Simulation summary

According to PBE+D3(BJ), a two-dimensional (2D) nanosheet of monoclinic ZrTiSnSe6 (space group #8) (2 layers thick) has an ionization potential of 5.55 eV.
According to r2SCAN+D3(BJ), Ga substituting for Ge in zinc-blende GeC (space group F-43m) (1 in 16) (remark: doubtful: it includes the strain energy of another functional's geometry) has a substitution energy of 1.09 eV.
According to PBE, tetragonal YCuAs2 (space group #129) has a density of states within about 0.4 eV of the Fermi level of 0.237 states/eV per atom.
At the PBE0@PBE level, a trigonal Ca2PbF6(10-10) slab (space group #164) (t_film = 7.0 Å) shows a calculated smallest direct gap of 7.178 eV.
According to LDA, tetragonal Ti2HfCN2 (space group #139) has a density of states within about 0.2 eV of the Fermi level of 0.383 states/eV per atom.
At the MACE-MPA-0 (machine-learned potential) level, cubic antiperovskite Ca3PbO shows a bulk modulus of 54 GPa.
According to PET-OMat-S (machine-learned potential), the (100) surface of CoFe (space group Cmmm) (6.9 Å film) has a surface energy of 2.69 J/m².
At the rSCAN level, hexagonal Hf5ZrN6 (space group #187) shows a density of states within about 0.4 eV of the Fermi level of 0.230 states/eV per atom.
At the PBEsol level, the (001) surface of Ge2Si3 (space group C2/m) (16.0 Å film, hydrogen-capped) shows a surface energy relative to the bulk and H2 molecules of 0.410 J/m².
At the MACE-MPA-0 (machine-learned potential) level, orthorhombic Ni2Cu3 (space group #71) shows a bulk modulus of 149 GPa.
At the PBE level, a gallium dopant on a tin site (Ga_Sn) (site 3 of 3) in trigonal Ni2Au2In3Sn3 (space group #156) (x_Ga = 16.7%) shows a density of states within about 0.4 eV of the Fermi level of 0.356 states/eV per atom.
At the PBE level, a neutral lithium interstitial defect (Li_i) in trigonal WSiC2 (space group #156) (32 atoms per supercell) shows a density of states within about 0.4 eV of the Fermi level of 0.325 states/eV per atom.
According to r2SCAN, Mo3Ir (space group Pm-3n) has a density of states within about 0.4 eV of the Fermi level of 1.073 states/eV per atom.
According to PBE, a matlockite-type BaFCl(100) slab (space group #129) (t_film = 11.1 Å) has a mean distance to the nearest neighbour of 2.785 Å, a distance between the film's outermost nuclei of 9.035 Å and a shortest distance between two atoms of 2.519 Å.
According to PET-MAD-S 1.6+D3(BJ) (machine-learned potential), a sheet of MoSeTe (space group P-3m1) (1 layer) has a cleavage energy of 0.44 J/m².
According to r2SCAN, a monoclinic MnRhP4(110) slab (space group #10) (t_film = 9.7 Å) (remark: doubtful) has a work function of 5.12 eV.
According to LDA, a phosphorus dopant on a germanium site (P_Ge) in trigonal ordered Si0.5Ge0.5 (space group #156) (1 in every 18 substituted) (remark: doubtful) has a net spin moment of the cell of 0.004 μB and a largest spin moment on one atom of 0.000 μB.
At the optB88-vdW level, a two-dimensional (2D) nanosheet of hexagonal BN (space group #187) (2 layers thick) (remark: doubtful) shows an ionization potential of 6.06 eV.
According to PBE, a rhombohedral Ga3Al2P2As3(11-20) slab (space group #160) (t_film = 6.0 Å) has an ionization potential of 5.27 eV.
According to PBEsol, the (110) surface of TiTaO4 (space group I41md) (7.1 Å film) (remark: doubtful) has a density of states within about 0.2 eV of the Fermi level of 0.253 states/eV per atom.
According to PBE, the (001) surface of pyrite-type SnO2 (space group Pa-3) (7.8 Å film) has a surface energy of 1.40 J/m².
According to r2SCAN, a neutral oxygen vacancy (V_O) in NaCl-type SrO (Sr-rich environment, 32 atoms per supercell) has a defect formation energy of 0.95 eV.
At the r2SCAN level, a neutral platinum vacancy (V_Pt) in MoPt2-type WPt2 (27 atoms per supercell) shows a mean outward shift of the defect site's first shell of neighbours of -0.039 Å and a largest shift of a host atom of 0.126 Å.
According to PBEsol, orthorhombic PbGeCl4 (space group #31) has a hole mass (harmonic mean over directions) of 2.281 m_e.